V6RhSi [Pm-3] by DFT-r2SCAN -> mass per unit volume 6.904 g/cm³, average nearest-neighbor distance 2.417 angstrom, unit-cell parameter a 4.718 angstrom, mean distance between the rhodium site and the 12 closest atoms 2.641 angstrom
K2SF6 [Fm-3m] by DFT-HSE06 -> mass per unit volume 2.583 g/cm³, average nearest-neighbor distance 2.088 angstrom, unit-cell parameter a 8.324 angstrom, average F-site bond length (first coordination sphere) 1.841 angstrom
cubic aluminum vanadate (AlVO4) [F-43m, No. 216], +1% biaxial strain in the (001) plane by DFT-HSE06 -> mass per unit volume 1.886 g/cm³, average nearest-neighbor distance 1.698 angstrom, minimum first-shell coordination distance d_min of V 1.688 angstrom, largest V–ligand distance in the first coordination shell 1.688 angstrom, strain perpendicular to the (001) plane -1.517 %
monoclinic LuYO3 [P21/m, No. 11] by DFT-r2SCAN -> mass per unit volume 6.442 g/cm³, average nearest-neighbor distance 2.165 angstrom, unit-cell parameter a 5.430 angstrom, cell parameter along the b axis 3.702 angstrom, unit cell dimension c 8.044 angstrom, cell angle beta (conventional cell) 96.16 degrees
Ba2CaRuS6 [I4/m] by DFT-PBEsol -> mass per unit volume 4.382 g/cm³, average nearest-neighbor distance 2.513 angstrom, unit-cell parameter a 6.333 angstrom, unit cell dimension c 11.49 angstrom, average S-site bond length (first coordination sphere) 2.322 angstrom
tetragonal CaZnAsF [P4/nmm, No. 129] by DFT-PBEsol -> mass per unit volume 4.875 g/cm³, average nearest-neighbor distance 2.442 angstrom, unit-cell parameter a 3.953 angstrom, unit cell dimension c 8.695 angstrom, mean distance between the calcium site and the 4 closest atoms 2.346 angstrom
trigonal NaScCdCl6 [P3, No. 143] by DFT-HSE06 -> mass per unit volume 3.214 g/cm³, average nearest-neighbor distance 2.652 angstrom, unit-cell parameter a 8.113 angstrom, unit cell dimension c 3.563 angstrom, average Cl-site bond length (first coordination sphere) 3.227 angstrom
tetragonal Sn3S2Se [P4/mmm, No. 123] by DFT-r2SCAN -> mass per unit volume 5.439 g/cm³, average nearest-neighbor distance 2.911 angstrom, unit-cell parameter a 4.158 angstrom, unit cell dimension c 17.63 angstrom, mean distance between the tin site and the 6 closest atoms 2.940 angstrom
rhombohedral Cs2SnTeO6 [R3, No. 146] by DFT-r2SCAN -> mass per unit volume 5.104 g/cm³, average nearest-neighbor distance 2.131 angstrom, unit-cell parameter a 5.480 angstrom, unit cell dimension c 22.82 angstrom, mean distance between the cesium site and the 6 closest atoms 3.229 angstrom
tetragonal NbWCN [I41md, No. 109] by DFT-r2SCAN -> mass per unit volume 11.67 g/cm³, average nearest-neighbor distance 2.110 angstrom, unit-cell parameter a 4.372 angstrom, unit cell dimension c 9.014 angstrom, mean distance between the niobium site and the 6 closest atoms 2.199 angstrom
cubic CdZn3Se4 [P-43m, No. 215] by DFT-r2SCAN -> mass per unit volume 5.360 g/cm³, average nearest-neighbor distance 2.487 angstrom, unit-cell parameter a 5.783 angstrom, mean distance between the cadmium site and the 4 closest atoms 2.621 angstrom
HfNb3CN3 [P3m1] by DFT-r2SCAN -> mass per unit volume 9.633 g/cm³, average nearest-neighbor distance 2.211 angstrom, unit-cell parameter a 3.045 angstrom, unit cell dimension c 10.97 angstrom, mean distance between the niobium site and the 6 closest atoms 2.228 angstrom